Computed values

* a-In-Zn-O (cation ratio In:Zn = 2:1), In atom (bonded to 6 O; 3.37 Å from the defect) at an O vacancy with one H 3.3 Å away (charge -1; as H on metal; the missing O was bonded to 3 In and 1 Zn; the metals nearest to the vacant site are In at 1.8 Å, In at 1.9 Å, In at 2.0 Å, In at 3.4 Å and In at 3.5 Å): r2SCAN meta-GGA (remark: such values missed their lab check, which had only other elements; a learned potential made the glass; metals trap two of the electrons, and in HSE06 such forms are almost never as stable as charge +1) ¹¹⁵In NMR quadrupolar coupling parameter C_Q -192 MHz, quadrupolar asymmetry parameter η_Q 0.30
* amorphous In-Zn oxide (In:Zn = 5:1), In atom (bonded to 6 O at 2.16 to 2.27 Å), defect-free, quenched sample 3: r2SCAN with semicore states (remark: such values missed their lab check, which had only other elements; a learned potential made the glass) ¹¹⁵In NMR quadrupolar coupling parameter C_Q 125 MHz
* a-In-Zn-O (cation ratio In:Zn = 1:1), In atom (bonded to 6 O; 3.57 Å from the defect) at an O vacancy holding one H (charge -1; as H on metal; the missing O was bonded to 1 In and 2 Zn; nearest metals Zn at 1.7 Å, In at 1.9 Å, Zn at 2.0 Å, Zn at 3.1 Å and Zn at 3.4 Å): r2SCAN meta-GGA (remark: such values missed their lab check, which had only other elements; a learned potential made the glass; it may ionize in a larger cell; metals trap two of the electrons, and in HSE06 such forms are almost never as stable as charge +1) ¹¹⁵In NMR quadrupolar coupling parameter C_Q 64 MHz, quadrupolar asymmetry parameter η_Q 0.50
* amorphous mixed oxide of indium, gallium and zinc in the atomic proportions 3:2:1, In atom (bonded to 5 O; to 6 O without the defect; 3.87 Å from the defect) at an O vacancy holding one H (charge -1; as H on metal; the missing O was bonded to 1 In, 1 Ga and 2 Zn; nearest metals Ga at 1.8 Å, Zn at 2.1 Å, In at 2.4 Å, Zn at 2.7 Å and Ga at 3.2 Å): HSE06 on r2SCAN geometries (remark: such values missed their lab check, which had only other elements; a learned potential made the glass; it may ionize in a larger cell; metals trap two of the electrons, and in HSE06 such forms are almost never as stable as charge +1) ¹¹⁵In NMR quadrupolar coupling parameter C_Q 213 MHz